{"formula": "MgGeN2", "sg": "P3m1, #156", "case": "+3% uniaxial strain parallel to [0001]", "xc": "DFT-LDA", "strain energy [meV per atom]": 8.797, "tension-positive uniaxial stress [GPa]": 8.017}
{"formula": "Y6ScInN8", "sg": "C2/m", "case": "+1.5% uniaxial strain along [001]", "xc": "PET-OMat-S (machine-learned potential)", "strain energy [meV per atom]": 2.410, "tension-positive uniaxial stress [GPa]": 3.657}
{"formula": "Hf2Zr2SnS10", "sg": "P-3m1, #164", "case": "+1.5% equibiaxial strain in (0001)", "xc": "PET-OMAD-S+D3(BJ) (machine-learned potential)", "strain energy [meV per atom]": 4.488, "mean in-plane normal stress in the tension-positive convention [GPa]": 2.307}
{"formula": "Zn2In2O5", "sg": "P6_3/mmc, #194", "case": "+3% equibiaxial strain in (0001)", "xc": "MACE-MPA-0 (machine-learned potential)", "strain energy [meV per atom]": 19.00, "mean in-plane normal stress in the tension-positive convention [GPa]": 7.033}
{"formula": "Se", "sg": "P3_121, #152", "case": "-1% equibiaxial strain in (0001)", "xc": "PBE+D3(BJ)", "strain energy [meV per atom]": 0.588, "mean in-plane normal stress in the tension-positive convention [GPa]": -0.327}
{"formula": "Sr2RuSnO6", "sg": "I4/m, #87", "case": "+1% equibiaxial strain in (100)", "xc": "MACE-MPA-0 (machine-learned potential)", "remark": "not the ground state", "strain energy [meV per atom]": 1.897, "mean in-plane normal stress in the tension-positive convention [GPa]": 2.272}
{"formula": "Ti4VCN4", "sg": "R3m, #160", "case": "-1% uniaxial strain parallel to [0001]", "xc": "GFN1-xTB (tight binding)", "strain energy [meV per atom]": 0.601, "tension-positive uniaxial stress [GPa]": -2.863}
{"formula": "PdPt2Te3", "sg": "Cmc21", "case": "+1% biaxial strain in the (001) plane", "xc": "GGA-PBE", "remark": "doubtful", "strain energy [meV per atom]": 2.084}
{"formula": "Mg2AsI", "sg": "P3m1", "case": "-2.25% biaxial strain in the (10-10) plane, other dimensions held", "xc": "GGA-PBEsol", "strain energy [meV per atom]": 9.770, "mean in-plane normal stress in the tension-positive convention [GPa]": -2.651}
{"formula": "TiTaW2", "sg": "P-3m1, #164", "case": "-1% uniaxial strain parallel to [11-20]", "xc": "EAM (force field)", "strain energy [meV per atom]": 1.413, "tension-positive uniaxial stress [GPa]": -2.699}
{"formula": "HfTi7N8", "sg": "P2/m", "case": "-1.5% biaxial strain in the (100) plane", "xc": "PET-OMAD-S (machine-learned potential)", "strain energy [meV per atom]": 7.520, "mean in-plane normal stress in the tension-positive convention [GPa]": -8.506}
{"formula": "NbMoN2", "sg": "P-3m1, #164", "case": "-3% uniaxial strain parallel to [0001]", "xc": "GGA-PBE", "remark": "doubtful", "strain energy [meV per atom]": 21.11}